compound  symmetry  system  method  remark  isotropic ¹¹B hyperfine coupling constant [MHz]  axial part b of the boron-11 hyperfine tensor (where A∥ = a + 2b) [MHz]
h-boron nitride  P6_3/mmc  defect pair of a B-on-N antisite and a N-on-B antisite, at the measured lattice, charge -1, spin 1/2, about C1 symmetry, nucleus: B with 3 N at 1.44 to 1.48 Å, 4.03 Å from the atom with the most spin  HSE06  this charge is never the stable one; in a test radical the isotropic part was over 25% off the all-electron value  4.74  3.52